InSc$_{3}$O$_{6}$ (R3) (biaxially strained by -1% in the (0001) plane) was studied in PBEsol, where its energy difference ΔE with respect to the unstrained lattice equals 2.609 meV/atom and its mean in-plane stress (negative in compression) equals -3.563 GPa.

Within PBEsol, GeSi$_{4}$C$_{4}$Sn (Imm2) ((001)-plane biaxial strain: +3%, cell clamped out of plane) (remark: doubtful) is found to have an energy difference ΔE with respect to the unstrained lattice of 24.14 meV/atom.

Cd$_{5}$Se$_{2}$Te$_{3}$ (R3m) (under +3.38% shear between [1-100] and [11-20]) was studied in PET-OMAD-S (machine-learned potential), where its energy difference ΔE with respect to the unstrained lattice equals 1.745 meV/atom and its shear stress equals 0.536 GPa.

Within PET-OMat-S (machine-learned potential), Fe2P-type Pd$_{2}$Ge ((10-10)-plane biaxial strain: +4.5%, cell clamped out of plane) is found to have an energy difference ΔE with respect to the unstrained lattice of 51.69 meV/atom and a mean in-plane stress (negative in compression) of 10.31 GPa.

Mg2AsBr (R-3m) (-1% biaxial strain in the (10-10) plane) was studied in PBE, where its energy difference ΔE with respect to the unstrained lattice equals 0.892 meV/atom and its mean in-plane stress (negative in compression) equals -0.644 GPa.

LiAlO$_{2}$ (P4$_{1}$2$_{1}$2) (biaxially strained by +0.8% in the (001) plane) was studied in rigid-ion Morse (force field), where its energy difference ΔE with respect to the unstrained lattice equals 0.427 meV/atom and its mean in-plane stress (negative in compression) equals 0.873 GPa.

Within PET-OMat-S (machine-learned potential), CdZnSe$_{2}$ (P6$_{3}$mc) (biaxially strained by +3% in the (0001) plane) is found to have an energy difference ΔE with respect to the unstrained lattice of 12.81 meV/atom and a mean in-plane stress (negative in compression) of 2.439 GPa.

Ga$_{4}$PAsSb$_{2}$ (Pm) (uniaxial [100] strain of +2.4%) was studied in r2SCAN, where its energy difference ΔE with respect to the unstrained lattice equals 3.392 meV/atom and its uniaxial stress (tension positive) equals 1.900 GPa.